| Compound | Space group | System | Functional | Total energy per atom referenced to zero strain [meV atom⁻¹] | Uniaxial stress (tension positive) [GPa] |
|---|---|---|---|---|---|
| NbP | I41md | +0.8% uniaxial strain along [110] | PBEsol | 1.156 | 3.192 |